Computed values

| Formula | Symmetry | Theory | Calculated bandgap energy [eV] |
|---|---|---|---|
| AlAsO<sub>4</sub> | C222<sub>1</sub> | HSE06 | 6.2 |
| NaCaHgSb | F-43m | r²SCAN+rVV10 | 0.7 |
| Mg<sub>3</sub>NiO<sub>4</sub> | Cmmm | r²SCAN+U | 4.0 |
| BaSbF<sub>7</sub> | P-1 | GW (G0W0 from r²SCAN) | 8.0 |
| LiTl2SrBr5 | Cmc21 | HSE06 | 3.8 |
| TlFe2S2 | Cmcm | HSE06 | 1.3 |
| Na<sub>4</sub>HgAs<sub>2</sub> | R-3m | HSE06 | 1.2 |
| C<sub>22</sub>H<sub>22</sub>N<sub>2</sub>O<sub>6</sub> | P-1 | HSE06 | 4.8 |
| monoclinic BaInF5 | C2/c | HSE06 | 7.3 |
| K<sub>2</sub>ThNpO<sub>6</sub> | Fm-3m | HSE06 | 3.9 |
| PdIrTe<sub>3</sub> | Cmc2<sub>1</sub> | HSE06 | 0.0 |
| MgS2O7 | P-1 | HSE06 | 7.9 |
| K<sub>2</sub>CaZn<sub>2</sub>O<sub>4</sub> | C2/m | HSE06 | 3.5 |
| Ta<sub>8</sub>VC<sub>4</sub>S<sub>8</sub> | R-3m | HSE06 | 0.0 |
| BeZnSn2As4 | I-4 | GW (G0W0 from r²SCAN) | 1.2 |
| SrCaCo(PO4)2 | P-1 | HSE06 | 4.8 |